First-principles data

compound & space group & system & method & vacuum work function [eV] \\
\hline
W2Au2C & R-3m & (0001) surface & DFT-r2SCAN & 4.91 \\
Ir5Si4 & P-1 & (100)-oriented surface & DFT-r2SCAN & 4.99 \\
Sc6Nb3C8 & P-31m & (2-1-11)-oriented surface & DFT-r2SCAN & 2.71 \\
RhSn & P213 & (100) surface & DFT-r2SCAN & 4.44 \\